Relaxed structures from a DFT study of Al on Si's site next to P on Si's site in ZrSiO4 (I41/amd)

They can include metastable forms, forms that only their symmetry keeps from distorting, and reference structures, such as a clean host or a free molecule. Many lattices were held, and may come from another functional. Learned potentials proposed many of the starting structures, and made any amorphous part.

A supercell with the defect (1 Al, 120 O, 1 P, 28 Si and 30 Zr atoms, charge +1, net moment 1 μB), relaxed in HSE06:
180
Lattice="-9.9342 3.3114 -8.982 3.3114 9.9342 8.982 9.9342 -3.3114 -8.982" pbc="T T T"
O -0.004 0.438 -16.81
Si -0.005 1.662 -15.739
O -1.227 1.665 -14.663
O 1.206 1.666 -14.654
O 3.302 -0.43 -13.804
O -0.01 3.746 -13.152
Zr 0.002 1.649 -12.725
O -4.522 1.659 -12.33
O -2.104 1.654 -12.335
O 2.091 1.66 -12.312
O 2.094 4.963 -11.659
Zr 6.616 -1.657 -11.231
Si -3.312 1.666 -11.242
Si 3.302 1.657 -11.226
Zr 0.002 4.959 -11.249
O 0 0.441 -10.806
O -6.621 2.88 -10.807
O -0.009 2.864 -10.821
O -3.314 2.885 -10.165
O 3.311 0.442 -10.148
O 3.31 2.871 -10.147
O 3.313 7.056 -10.143
Si -0.003 1.656 -9.731
Si 6.624 1.658 -9.728
Zr -3.314 4.972 -9.734
Zr 3.315 4.961 -9.736
O 5.41 -1.654 -9.318
O 7.845 -1.649 -9.319
O -1.222 4.932 -9.346
O 1.22 4.929 -9.346
O -5.408 4.973 -9.311
O 5.398 4.981 -9.295
O -1.219 1.654 -8.65
O 1.214 1.655 -8.652
O 1.22 8.265 -8.666
O 5.414 1.665 -8.643
Si 0 4.922 -8.286
Si 6.626 -1.658 -8.24
Zr -3.313 1.671 -8.229
Zr 3.306 1.658 -8.231
Si -6.629 4.972 -8.238
Zr 3.317 8.269 -8.229
O 3.317 -0.435 -7.812
O -3.31 3.762 -7.814
O 3.309 3.753 -7.807
O -3.285 6.196 -7.8
O 3.281 6.188 -7.795
O 6.626 -0.419 -7.173
O -0.001 3.732 -7.176
O -6.634 3.758 -7.156
O 0 6.149 -7.233
O -6.629 6.189 -7.159
O 6.61 3.765 -7.145
O 6.606 6.2 -7.137
Zr 0.002 8.22 -6.799
Zr -0.002 1.635 -6.735
Zr 6.611 1.694 -6.748
Si -3.31 4.973 -6.727
Si 3.306 4.965 -6.723
O -4.53 1.671 -6.313
O -2.095 1.666 -6.317
O 2.092 1.66 -6.315
O 4.527 1.666 -6.314
O 8.72 1.659 -6.326
O -4.502 8.273 -6.315
O -2.056 8.324 -6.286
O 2.061 8.318 -6.288
O 4.506 8.274 -6.316
O -4.534 4.974 -5.654
O 8.722 4.965 -5.671
O 2.095 4.949 -5.63
O -2.1 4.953 -5.633
O 4.526 4.974 -5.645
Zr 6.622 -1.54 -5.277
Zr -6.636 4.971 -5.25
Zr -0.002 4.957 -5.329
Si -3.311 1.665 -5.238
Si 3.308 1.663 -5.237
Si 9.933 1.656 -5.239
Zr 6.632 4.99 -5.24
Si -3.295 8.282 -5.224
Si 3.299 8.28 -5.226
O 0.001 6.975 -4.959
O -0.003 0.438 -4.821
O 6.619 0.483 -4.833
O -0.001 2.882 -4.811
O 6.62 2.901 -4.825
O -6.616 7.06 -4.827
O 6.621 7.074 -4.816
O 0 9.516 -4.846
O 3.317 0.443 -4.161
O -3.306 2.881 -4.154
O 3.304 2.88 -4.155
O 9.935 2.874 -4.17
O -3.288 7.054 -4.16
O 3.29 7.055 -4.157
O 3.299 9.5 -4.157
O -3.297 9.499 -4.149
Zr 9.938 4.969 -3.755
Si -0.002 1.655 -3.746
Si 6.619 1.695 -3.741
Zr -3.359 4.974 -3.727
Zr 3.357 4.973 -3.725
Al 0.001 8.117 -3.693
Si -6.615 8.274 -3.741
Si 6.618 8.29 -3.737
O -5.414 4.967 -3.325
O 5.414 4.975 -3.32
O 7.845 4.976 -3.326
O -1.179 4.977 -3.238
O 1.178 4.975 -3.237
O -1.215 1.649 -2.662
O 1.213 1.647 -2.663
O 5.402 1.674 -2.667
O 7.837 1.673 -2.676
O -5.406 8.27 -2.659
O 5.408 8.282 -2.658
O 7.842 8.289 -2.667
O -1.266 8.259 -2.559
O 1.267 8.262 -2.559
Zr 3.312 1.655 -2.248
P 0 4.961 -2.247
Si 6.635 4.973 -2.241
Zr -3.294 8.288 -2.211
Zr 3.296 8.281 -2.209
O 9.935 3.742 -1.84
O -3.313 3.754 -1.827
O 3.313 3.751 -1.826
O -3.329 6.18 -1.826
O 3.329 6.174 -1.821
O 9.94 6.182 -1.834
O -3.312 10.387 -1.819
O -0.001 3.779 -1.26
O 6.622 3.755 -1.165
O 0.002 6.129 -1.241
O 6.628 6.186 -1.162
O -0.001 10.396 -1.166
Zr -0.002 1.606 -0.769
Si 9.936 4.959 -0.767
Zr 0.001 8.336 -0.76
Zr 6.622 8.284 -0.751
Si 3.311 4.963 -0.74
Si -3.312 11.601 -0.742
O 2.087 1.662 -0.335
O -2.095 8.29 -0.284
O 2.097 8.274 -0.281
O 4.536 8.276 -0.315
O -2.077 4.98 0.317
O 2.079 4.966 0.322
O 4.525 4.96 0.342
O 8.719 4.954 0.316
O -4.533 11.6 0.335
O -2.098 11.602 0.339
Zr 6.621 4.977 0.748
Zr 0.003 4.973 0.788
Si -3.323 8.298 0.765
Si 3.325 8.271 0.768
O -0.004 2.874 1.129
O 0 7.061 1.141
O 6.626 7.062 1.168
O 0.003 9.509 1.168
O 3.333 7.052 1.843
O 9.938 7.068 1.826
O 3.331 9.489 1.845
Si 0.005 8.278 2.231
Si 6.627 8.28 2.245
Zr 3.328 4.965 2.257
Zr -3.315 11.602 2.255
O 1.213 4.964 2.659
O 1.221 8.269 3.312
O 5.418 8.278 3.333
O 7.853 8.279 3.316
Zr 3.317 8.272 3.746
O 3.323 6.177 4.16
O 0.001 10.378 4.817
Zr 6.619 8.279 5.245
O 2.095 8.27 5.655
O 4.528 8.275 5.661
Si 3.31 8.263 6.734
O 3.309 9.484 7.813
